Computed values

SrAgGe2 (space group Pnma) / r²SCAN / net magnetization: 0.00 μB/atom
monoclinic Ho5SiSe5 (space group C2/m) / r²SCAN (remark: 4f moments left out) / net magnetization: 0.00 μB/atom